First-principles data

| Compound | Theory | Magnetization M [μB per atom] |
|---|---|---|
| double perovskite tricalcium tungstate | HSE | 0.00 |